TaSe2 (P-62c) was studied in r2SCAN+D4, where its sliding barrier ΔE_slide equals 0.14 meV/Å² and its sliding energy barrier (higher value if there are two interlayer gaps) equals 0.14 meV/Å².
Within r2SCAN+rVV10, Sr9C28O6 (P-3) is found to have a sliding barrier ΔE_slide of 4.33 meV/Å² and a sliding energy barrier (higher value if there are two interlayer gaps) of 4.33 meV/Å².